Computed values

r2SCAN+rVV10 run on organosilicate glass (SiCOH) with 25% of the bridging O atoms replaced by CH2 (Si32C16O48H32 supercell), one H2 molecule, at the bottleneck in one periodic cell, closest contact 1.93 Å between H of the gas and H of the glass, opening centred 1.87 Å from the nearest atom of the undisturbed structure (remark: the glass is a bond-switching model) finished: site-to-site jump distance across the barrier = 4.3 Å, max net atomic shift over the hop (glass atoms only) = 0.1 Å, saddle-point energy of that single hop relative to its higher-energy endpoint (lower-precision settings) = 0.14 eV, ΔE‡ for that one hop from the deeper to the shallower site (coarser settings) = 0.18 eV
r2SCAN+rVV10 run on hydrogen-free a-SiOC containing 9 at.% carbon (Si42C10O64 cell), one Ne atom, diffusion bottleneck of a single cell, in an Si14C1O13 ring, centered 2.97 Å from the closest atom of the guest-free glass, closest contact d(Ne–O) = 2.97 Å (remark: the glass is a bond-switching model; the top is approximate, as no saddle converged) finished: site-to-site jump distance across the barrier = 2.7 Å, max net atomic shift over the hop (glass atoms only) = 0.0 Å, saddle-point energy of that single hop relative to its higher-energy endpoint (lower-precision settings) = 0.02 eV, ΔE‡ for that one hop from the deeper to the shallower site (coarser settings) = 0.03 eV